Computed values

Task: estimate the HSE06 on r²SCAN geometries result for an O atom (bonded to 2 In, 1 Ga and 1 Zn; 2.84 Å from the defect) at interstitial H (charge -1; as H on metal; nearest metals Zn at 1.6 Å, In at 2.0 Å, In at 2.7 Å, Ga at 3.1 Å and In at 3.4 Å) in amorphous phase of In-Ga-Zn-O with 3:1:1 cation stoichiometry (remark: such values missed their lab check; a learned potential made the glass; usually not the lowest form at this charge).
Answer: quadrupole coupling C_Q of ¹⁷O -3.56 MHz

Task: estimate the HSE06 on r²SCAN geometries result for an O atom (bonded to 1 In and 2 Ga; 1.66 Å from the defect) at an O vacancy (charge +2; the missing O was bonded to 3 Ga; nearest metals Ga at 1.4 Å, Ga at 2.2 Å, Ga at 2.4 Å, Ga at 3.4 Å and Ga at 3.5 Å) in In-Ga-O in the amorphous phase (In:Ga at. ratio 1:5) (remark: such values missed their lab check; a learned potential made the glass; the structure isn't a minimum in HSE06; includes a lasting rearrangement of the glass).
Answer: quadrupole coupling C_Q of ¹⁷O 6.60 MHz

Q: What does DFT-r2SCAN give for an O atom (bonded to 1 In and 2 Ga; 2.69 Å from the defect) at an O vacancy holding one H (charge -1; as H on metal; the missing O was bonded to 3 Ga; nearest metals Ga at 1.6 Å, In at 2.2 Å, Ga at 2.3 Å, Ga at 2.9 Å and Ga at 3.4 Å) in In-Ga-O in the amorphous phase (In:Ga at. ratio 1:2) (remark: such values missed their lab check; a learned potential made the glass; metals trap two of the electrons, and in HSE06 such forms are almost never as stable as charge +1; the sign means little, as η is near 1)?
A: The quadrupole coupling C_Q of ¹⁷O is -5.60 MHz and the field-gradient asymmetry η is 0.92.

Q: What does LAK on r²SCAN geometries give for an O atom (bonded to 3 In at 2.07 to 2.15 Å) in In-Zn-O in the amorphous phase (In:Zn at. ratio 2:1) (defect-free quenched configuration #3) (remark: such values missed their lab check; a learned potential made the glass)?
A: The quadrupole coupling C_Q of ¹⁷O is 4.12 MHz.

Task: estimate the LAK on r²SCAN geometries result for an O atom (bonded to 1 Ga and 2 Zn; 2.79 Å from the defect) at an O vacancy holding one H (charge -1; as H on metal; the missing O was bonded to 1 Ga and 2 Zn; nearest metals Zn at 1.3 Å, Zn at 2.0 Å, Ga at 2.7 Å, Ga at 3.2 Å and Ga at 3.4 Å) in Ga-Zn-O in the amorphous phase (Ga:Zn at. ratio 1:2) (remark: such values missed their lab check; a learned potential made the glass; metals trap two of the electrons, and in HSE06 such forms are almost never as stable as charge +1).
Answer: quadrupole coupling C_Q of ¹⁷O 4.39 MHz

Task: estimate the LAK on r²SCAN geometries result for an O atom (bonded to 1 In, 1 Ga and 1 Zn; 2.54 Å from the defect) at an O vacancy (charge +2; the missing O was bonded to 2 In and 1 Zn; nearest metals In at 1.7 Å, In at 2.4 Å, Zn at 2.8 Å, Ga at 3.1 Å and Zn at 3.5 Å) in amorphous phase of In-Ga-Zn-O with 2:1:2 cation stoichiometry (remark: such values missed their lab check; a learned potential made the glass; the sign means little, as η is near 1).
Answer: quadrupole coupling C_Q of ¹⁷O -4.64 MHz

Task: estimate the LAK on r²SCAN geometries result for an O atom (bonded to 3 In; to 4 In without the defect; 3.35 Å from the defect) at an O vacancy holding one H (charge +1; as H on metal; the missing O was bonded to 4 In; nearest metals In at 2.3 Å, In at 2.4 Å, In at 2.5 Å, In at 2.6 Å and In at 3.5 Å) in amorphous-phase In2O3 (remark: such values missed their lab check; a learned potential made the glass).
Answer: quadrupole coupling C_Q of ¹⁷O 5.01 MHz

Task: estimate the LAK on r²SCAN geometries result for an O atom (neighbours Ga at 1.85 Å (which has 4 O), Zn at 1.90 Å (4 O), Ga at 1.93 Å (3 O); 3.07 Å from the defect) at an O vacancy (charge 0; the missing O was bonded to 1 Ga and 2 Zn; nearest metals Zn at 1.6 Å, Ga at 1.6 Å, Zn at 2.1 Å, Zn at 3.3 Å and Ga at 3.3 Å) in amorphous phase of In-Ga-Zn-O with 1:1:2 cation stoichiometry (remark: such values missed their lab check; a learned potential made the glass; includes a lasting rearrangement of the glass).
Answer: quadrupole coupling C_Q of ¹⁷O 4.68 MHz and field-gradient asymmetry η 0.27

Task: estimate the HSE06 on r²SCAN geometries result for an O atom (bonded to 2 Ga and 1 Zn; 2.71 Å from the defect) at an O vacancy holding one H (charge +1; as H on metal; the missing O was bonded to 2 Ga and 1 Zn; nearest metals Ga at 1.5 Å, Ga at 2.1 Å, Zn at 2.3 Å, Ga at 3.3 Å and Ga at 3.4 Å) in amorphous Ga-Zn oxide (Ga:Zn = 1:1) (remark: such values missed their lab check; a learned potential made the glass).
Answer: quadrupole coupling C_Q of ¹⁷O 4.67 MHz

Task: estimate the HSE06 on r²SCAN geometries result for an O atom (bonded to 3 In and 1 Zn; 2.71 Å from the defect) at an O vacancy with one H 3.7 Å away (charge -1; as H on metal; the missing O was bonded to 3 In; the metals nearest to the vacant site are In at 1.9 Å, In at 2.0 Å, In at 2.4 Å, In at 2.7 Å and Zn at 4.0 Å) in In-Zn-O in the amorphous phase (In:Zn at. ratio 5:1) (remark: such values missed their lab check; a learned potential made the glass; the structure isn't a minimum in HSE06; it may ionize in a larger cell; metals trap two of the electrons, and in HSE06 such forms are almost never as stable as charge +1).
Answer: quadrupole coupling C_Q of ¹⁷O 3.88 MHz

Q: What does DFT-r2SCAN give for an O atom (bonded to 1 In and 2 Ga; 2.89 Å from the defect) at an O vacancy holding two H (charge 0; as two H on metals; the missing O was bonded to 1 In and 2 Ga; nearest metals Ga at 1.9 Å, Ga at 2.0 Å, In at 2.5 Å, In at 3.1 Å and In at 3.3 Å) in In-Ga-O in the amorphous phase (In:Ga at. ratio 2:1) (remark: such values missed their lab check; a learned potential made the glass)?
A: The quadrupole coupling C_Q of ¹⁷O is 5.12 MHz and the field-gradient asymmetry η is 0.68.

Q: What does HSE06 on r²SCAN geometries give for an O atom (bonded to 3 Ga; 2.99 Å from the defect) at an O vacancy holding one H (charge +1; as H on metal; the missing O was bonded to 3 Ga and 1 Zn; nearest metals Ga at 1.7 Å, Ga at 2.1 Å, Ga at 2.3 Å, Zn at 2.8 Å and Ga at 3.5 Å) in amorphous Ga-Zn oxide (Ga:Zn = 5:1) (remark: such values missed their lab check; a learned potential made the glass)?
A: The quadrupole coupling C_Q of ¹⁷O is 3.92 MHz.

Task: estimate the DFT-r2SCAN result for an O atom (bonded to 3 In and 1 Ga; 3.44 Å from the defect) at interstitial H (charge +1; as a hydroxyl; nearest metals Zn at 2.4 Å, In at 2.6 Å, Zn at 2.8 Å, Ga at 3.2 Å and Ga at 3.4 Å) in amorphous phase of In-Ga-Zn-O with 3:2:1 cation stoichiometry (remark: such values missed their lab check; a learned potential made the glass).
Answer: quadrupole coupling C_Q of ¹⁷O -2.41 MHz and field-gradient asymmetry η 0.48

Task: estimate the r²SCAN with semicore states result for an O atom (bonded to 2 In and 1 Ga at 1.83 to 2.14 Å) in amorphous phase of In-Ga-Zn-O with 2:3:1 cation stoichiometry (defect-free quenched configuration #5) (remark: such values missed their lab check; a learned potential made the glass).
Answer: quadrupole coupling C_Q of ¹⁷O 4.10 MHz

Q: What does HSE06 on r²SCAN geometries give for an O atom (bonded to 1 In, 2 Ga and 1 Zn; 2.37 Å from the defect) at interstitial H (charge -1; as a hydroxyl; nearest metals Ga at 2.3 Å, Ga at 2.5 Å, Ga at 2.5 Å, Ga at 2.6 Å and Ga at 2.7 Å) in amorphous phase of In-Ga-Zn-O with 1:4:1 cation stoichiometry (remark: such values missed their lab check; a learned potential made the glass; it may ionize in a larger cell; metals trap two of the electrons, and in HSE06 such forms are almost never as stable as charge +1)?
A: The quadrupole coupling C_Q of ¹⁷O is 3.42 MHz.

Q: What does HSE06 on r²SCAN geometries give for an O atom (bonded to 2 In and 1 Ga; 2.74 Å from the defect) at an O vacancy holding one H (charge -1; as H on metal; the missing O was bonded to 4 In; nearest metals In at 2.0 Å, In at 2.1 Å, In at 2.3 Å, In at 2.4 Å and In at 3.8 Å) in amorphous In-Ga oxide (In:Ga = 1:1) (remark: such values missed their lab check; a learned potential made the glass; it may ionize in a larger cell; metals trap two of the electrons, and in HSE06 such forms are almost never as stable as charge +1)?
A: The quadrupole coupling C_Q of ¹⁷O is 5.94 MHz.

Q: What does LAK on r²SCAN geometries give for an O atom (bonded to 1 In and 3 Zn; 2.88 Å from the defect) at interstitial H (charge -1; as a hydroxyl; nearest metals Zn at 2.3 Å, Zn at 2.5 Å, Zn at 2.5 Å, Zn at 2.5 Å and In at 2.8 Å) in In-Zn-O in the amorphous phase (In:Zn at. ratio 1:5) (remark: such values missed their lab check; a learned potential made the glass; it may ionize in a larger cell; metals trap two of the electrons, and in HSE06 such forms are almost never as stable as charge +1; includes a lasting rearrangement of the glass; the sign means little, as η is near 1)?
A: The quadrupole coupling C_Q of ¹⁷O is 2.38 MHz.

Q: What does LAK on r²SCAN geometries give for an O atom (bonded to 2 In and 1 Ga; 3.84 Å from the defect) at an O vacancy (charge +2; the missing O was bonded to 1 Ga and 2 Zn; nearest metals Zn at 2.1 Å, Ga at 2.1 Å, Zn at 2.9 Å, In at 2.9 Å and Ga at 3.1 Å) in a-InGaZnO4 cooled at a rate of 3 × 10¹² K/s (remark: such values missed their lab check; a learned potential made the glass; includes a lasting rearrangement of the glass)?
A: The quadrupole coupling C_Q of ¹⁷O is 4.31 MHz.

Task: estimate the HSE06 on r²SCAN geometries result for an O atom (bonded to 3 Ga; 2.79 Å from the defect) (the lower in coupling of 2 such) at an O vacancy holding one H (charge +1; as H on metal; the missing O was bonded to 3 Ga; nearest metals Ga at 1.9 Å, Ga at 2.2 Å, Ga at 2.2 Å, Ga at 3.2 Å and Ga at 3.4 Å) in amorphous Ga2O3 (remark: such values missed their lab check; a learned potential made the glass).
Answer: quadrupole coupling C_Q of ¹⁷O 4.78 MHz

Q: What does DFT-r2SCAN give for an O atom (bonded to 2 Ga and 2 Zn; 3.08 Å from the defect) at an O vacancy with one H 3.6 Å away (charge -1; as H on metal; the missing O was bonded to 2 Ga and 1 Zn; the metals nearest to the vacant site are Ga at 1.5 Å, Ga at 1.6 Å, Zn at 2.1 Å, Ga at 3.2 Å and Ga at 3.2 Å) in Ga-Zn-O in the amorphous phase (Ga:Zn at. ratio 2:1) (remark: such values missed their lab check; a learned potential made the glass; metals trap two of the electrons; includes a lasting rearrangement of the glass)?
A: The quadrupole coupling C_Q of ¹⁷O is -2.99 MHz and the field-gradient asymmetry η is 0.86.

Task: estimate the HSE06 on r²SCAN geometries result for an O atom (bonded to 2 In and 1 Zn; 3.91 Å from the defect) at interstitial H (charge +1; as a hydroxyl; nearest metals In at 2.5 Å, Zn at 2.5 Å, In at 2.6 Å, In at 2.8 Å and In at 3.0 Å) in amorphous phase of In-Ga-Zn-O with 4:1:1 cation stoichiometry (remark: such values missed their lab check; a learned potential made the glass).
Answer: quadrupole coupling C_Q of ¹⁷O 4.45 MHz

Task: estimate the LAK on r²SCAN geometries result for an O atom (bonded to 1 In and 3 Zn; 3.00 Å from the defect) at an O vacancy holding two H (charge +2; as one H on metal and a hydroxyl; the missing O was bonded to 3 In; nearest metals In at 1.9 Å, In at 2.3 Å, In at 2.7 Å, Zn at 3.3 Å and Zn at 3.4 Å) in amorphous In-Zn oxide (In:Zn = 1:1) (remark: such values missed their lab check; a learned potential made the glass; includes a lasting rearrangement of the glass).
Answer: quadrupole coupling C_Q of ¹⁷O -2.01 MHz

Task: estimate the DFT-r2SCAN result for an O atom (bonded to 1 Ga and 3 Zn; 3.27 Å from the defect) at an O vacancy holding two H (charge +2; as one H on metal and a hydroxyl; the missing O was bonded to 4 Zn; nearest metals Zn at 1.8 Å, Zn at 2.1 Å, Zn at 2.7 Å, Zn at 2.9 Å and Ga at 3.5 Å) in amorphous In-Ga-Zn oxide (In:Ga:Zn = 1:3:6) (remark: such values missed their lab check; a learned potential made the glass).
Answer: quadrupole coupling C_Q of ¹⁷O 1.61 MHz and field-gradient asymmetry η 0.40

Q: What does LAK on r²SCAN geometries give for an O atom (bonded to 1 In, 1 Ga and 1 Zn; 2.81 Å from the defect) at an O vacancy holding one H (charge +1; as H on metal; the missing O was bonded to 2 In and 2 Zn; nearest metals Zn at 1.9 Å, Zn at 2.0 Å, In at 2.2 Å, In at 2.4 Å and Ga at 3.3 Å) in amorphous phase of In-Ga-Zn-O with 5:1:3 cation stoichiometry (remark: such values missed their lab check; a learned potential made the glass)?
A: The quadrupole coupling C_Q of ¹⁷O is 4.21 MHz.

Q: What does r²SCAN with semicore states give for an O atom (bonded to 2 In and 1 Ga at 1.83 to 2.15 Å) in amorphous phase of In-Ga-Zn-O with 1:3:2 cation stoichiometry (defect-free quenched configuration #6) (remark: such values missed their lab check; a learned potential made the glass)?
A: The quadrupole coupling C_Q of ¹⁷O is 6.53 MHz.

Task: estimate the r²SCAN with semicore states result for an O atom (bonded to 4 Zn at 1.95 to 2.04 Å) in amorphous phase of In-Ga-Zn-O with 2:1:3 cation stoichiometry (defect-free quenched configuration #4) (remark: such values missed their lab check; a learned potential made the glass).
Answer: quadrupole coupling C_Q of ¹⁷O 2.80 MHz

Task: estimate the LAK on r²SCAN geometries result for an O atom (bonded to 2 In and 1 Ga; 3.74 Å from the defect) at an O vacancy holding one H (charge +1; as H on metal; the missing O was bonded to 2 In and 2 Ga; nearest metals Ga at 1.9 Å, In at 2.3 Å, Ga at 2.4 Å, In at 2.5 Å and Ga at 3.4 Å) in In-Ga-O in the amorphous phase (In:Ga at. ratio 3:1) (remark: such values missed their lab check; a learned potential made the glass; the structure isn't a minimum in HSE06; includes a lasting rearrangement of the glass).
Answer: quadrupole coupling C_Q of ¹⁷O 5.10 MHz

Task: estimate the r²SCAN with semicore states result for an O atom (bonded to 4 Zn at 1.95 to 2.30 Å) in In-Zn-O in the amorphous phase (In:Zn at. ratio 1:3) (defect-free quenched configuration #6) (remark: such values missed their lab check; a learned potential made the glass).
Answer: quadrupole coupling C_Q of ¹⁷O 2.07 MHz

Task: estimate the DFT-r2SCAN result for an O atom (bonded to 1 Ga and 3 Zn; 3.28 Å from the defect) at interstitial H (charge -1; as a hydroxyl; nearest metals Zn at 2.4 Å, Zn at 2.5 Å, Zn at 2.6 Å, Zn at 2.6 Å and Zn at 2.8 Å) in Ga-Zn-O in the amorphous phase (Ga:Zn at. ratio 1:5) (remark: such values missed their lab check; a learned potential made the glass; it may ionize in a larger cell; metals trap two of the electrons, and in HSE06 such forms are almost never as stable as charge +1; includes a lasting rearrangement of the glass).
Answer: quadrupole coupling C_Q of ¹⁷O -2.82 MHz and field-gradient asymmetry η 0.49